DFT results

r2SCAN gives Sc2VNi9 (No. 123) a density of states within about 0.4 eV of the Fermi level of 0.679 states/eV per atom.

r2SCAN gives Ag substituting for Pt in Ru3PtPd2Si3 (Pm) (1 in 4) a density of states within about 0.4 eV of the Fermi level of 0.655 states/eV per atom.

PBEsol predicts that a neutral platinum-site vacancy (site 1 of 5) in Sc3TaPt12 (No. 123) (32-atom simulation cell) has a density of states within about 0.4 eV of the Fermi level of 0.443 states/eV per atom.

MS-PBEl gives a substitutional hafnium impurity at the zirconium site (13-fold site) in Zr3AgZn2 (No. 123) (substitution level 1/12) a density of states within about 0.4 eV of the Fermi level of 0.841 states/eV per atom.

AM05 gives a neutral In-on-Ga antisite in In3GaP2Sb2 (R3m) (32-atom cell) a density of states within about 0.4 eV of the Fermi level of 0.044 states/eV per atom.

HSE06 gives a substitutional iridium impurity at the rhodium site (next to 6 Al and 3 U) in URhAl (No. 189) (substitution level 1/9) a density of states within about 0.4 eV of the Fermi level of 0.498 states/eV per atom, a spin polarisation near the Fermi level of 6.82 %, a net spin moment of the cell of 20.48 μB and a largest spin moment on one atom of 1.990 μB.

PBEsol gives RbSmC2O6 (No. 15) a density of states within about 0.4 eV of the Fermi level of 0.529 states/eV per atom, a spin polarisation near the Fermi level of 99.98 % and a largest spin moment on one atom of 4.987 μB.

WC predicts that NiCu3 (I4/mmm) has a density of states within about 0.4 eV of the Fermi level of 0.624 states/eV per atom.

HISS gives a substitutional chromium impurity at the niobium site in diniobium carbide (No. 60) (substitution level 1/16) a density of states within about 0.4 eV of the Fermi level of 0.276 states/eV per atom.

r2SCAN gives Ca3Au9Sn2 (No. 12) a density of states within about 0.4 eV of the Fermi level of 0.352 states/eV per atom.

PBEsol predicts that ScRhNiZn (No. 216) has a density of states within about 0.4 eV of the Fermi level of 0.475 states/eV per atom.

LAK predicts that Fe3Ni3Pd2 (No. 65) has a density of states within about 0.4 eV of the Fermi level of 0.562 states/eV per atom, a spin polarisation near the Fermi level of -58.23 % and a largest spin moment on one atom of 3.228 μB.

MGGAC gives a neutral La vacancy (next to 8 La and 4 Mg) in Mg4La3 (I4/mmm) (35-atom cell) a density of states within about 0.4 eV of the Fermi level of 0.909 states/eV per atom.

PBEsol predicts that a substitutional tantalum impurity at the molybdenum site in HfMoSi (No. 157) (substitution level 1/9) has a density of states within about 0.4 eV of the Fermi level of 0.832 states/eV per atom.

mBEEF gives Ir substituting for Co in HfFeCoGa (F-43m) (1 in 8) a density of states within about 0.4 eV of the Fermi level of 0.202 states/eV per atom.

PBEsol gives a substitutional tin impurity at the antimony site in HfNb2Sb (No. 63) (Sn doping level: 25%) a density of states within about 0.4 eV of the Fermi level of 0.733 states/eV per atom.

SG4 predicts that a substitutional lead impurity at the germanium site in L12 Ni3Ge (substitution level 1/8) has a density of states within about 0.4 eV of the Fermi level of 0.729 states/eV per atom.

HSE06 predicts that HfZrMoN3 (No. 187) has a density of states within about 0.4 eV of the Fermi level of 0.423 states/eV per atom.

r2SCAN gives Y3Al2 (P4/mbm) a density of states within about 0.4 eV of the Fermi level of 1.044 states/eV per atom.

MS-PBEl predicts that a neutral Os vacancy (6-fold site) in YbOs2 (P63/mmc) (36-atom cell) has a density of states within about 0.4 eV of the Fermi level of 1.005 states/eV per atom.

HSE06 gives B substituting for C (next to 3 Hf and 3 Nb) in Hf2Nb2Ti3C7 (R-3m) (4.76% B) a density of states within about 0.4 eV of the Fermi level of 0.159 states/eV per atom.

TM gives Ba2Au3Si (No. 25) a density of states within about 0.4 eV of the Fermi level of 0.574 states/eV per atom.

MN12-SX gives a neutral yttrium-on-gallium antisite in CaYPd4Ga2 (No. 187) (32-atom simulation cell) a density of states within about 0.4 eV of the Fermi level of 0.393 states/eV per atom.

r2SCAN predicts that Ba4GeP (No. 70) has a density of states within about 0.4 eV of the Fermi level of 0.521 states/eV per atom.